Simulation summary

Ta3Ru (space group Fm-3m), (110) surface, 6.8 Å film / PBEsol / work function: 4.7 eV
Zr-W-Mo compound ZrW4Mo5 (space group P4/mmm), (110) surface, 8.9 Å film / HSE06 / density of states within about 0.2 eV of the Fermi level: 0.612 states/eV per atom
hafnium tantalum nitride (HfTa5N6) (space group P-3m1), point defect Nb_Hf, 1 in 4 / r2SCAN+SOC / density of states within about 0.4 eV of the Fermi level: 0.264 states/eV per atom
CaMg4Au2 (space group P42/mnm), neutral Mg-on-Au antisite, 28-atom cell / rev-vdW-DF2 / density of states within about 0.4 eV of the Fermi level: 0.428 states/eV per atom
SnZnAg2S3Te (space group P1), point defect Cl_Te, 1 in 5 / r2SCAN (remark: doubtful: two programs disagree under PBEsol) / net spin moment of the cell: 0.961 μB
Sr3Li2AuSn3 (space group R32) / r2SCAN (remark: doubtful: the cell and its end members may not have kept one structure) / energy of mixing from SrLiSn and SrAuSn in the P-6m2 structure: 11.69 meV/atom
Ge2Si5C (space group P3m1) / rMS-RPBEl / density of states within about 0.4 eV of the Fermi level: 0.061 states/eV per atom
titanium zirconium molybdenum carbide (Ti2ZrMoC4) (space group R3m), (11-20) surface, 7.8 Å film / PBEsol / surface energy: 3.3 J/m2